DFT results

compound; symmetry; case; method; N↑ − N↓ in the atom's Voronoi cell [electrons]
zinc-blende GaAs; F-43m; As on Ga's site next to a vacancy of Ga, charge -2, spin 1/2, about Cs symmetry, nucleus: Ga with 4 As at 2.45 to 2.46 Å, 10.23 Å from the atom with the most spin, mean of 2 alike; PBEsol on HSE06 geometries; 0.008